r²SCAN run on tetragonal CuMgBa (P4/nmm, no. 129), on the lattice of BaMgAu finished: average nearest-neighbor distance ⟨dNN⟩ = 2.987 angstrom, average nearest-neighbor distance at the 4-coordinate Cu site = 2.760 angstrom